Calculated properties

Calculations on C on Si's site next to Hf on Si's site in α-quartz SiO2 (P3221) with DFT-HSE06 (remark: C_Si–Hf_Si can rearrange into a lower defect) yield a binding energy (> 0 is attractive) for C_Si⁺ + Hf_Si⁰ ⇌ (C_Si–Hf_Si)⁺ of 0.95 eV and a binding energy (> 0 is attractive) for C_Si⁰ + Hf_Si⁰ ⇌ (C_Si–Hf_Si)⁰ of 0.71 eV.